Simulation summary

Cd2PI [P3m1, No. 156]; revTPSS (remark: doubtful: the gap is so narrow that the bands may be inverted); CBM effective mass: 0.09 m_e
SnMg2SiN4 [I-4, No. 82]; PBE+D3; CBM effective mass: 0.25 m_e
MoW3S6Se2 [Cm, No. 8], sheet, 1 monolayer; PBE+D3(BJ); CBM effective mass: 0.49 m_e
Al2ScGaO6 [P21/c, No. 14]; GGA-PBE; CBM effective mass: 0.38 m_e
GeO [P4/nmm], sheet, 5 layers; rev-vdW-DF2; CBM effective mass: 0.36 m_e
Ga5P4Sb [Imm2]; GLLB-SC; CBM effective mass: 0.09 m_e
BiK2SbO6 [R3, No. 146]; GGA-PBE; CBM effective mass: 0.52 m_e
NbScO4 [Cmc21, No. 36]; LDA; CBM effective mass: 1.46 m_e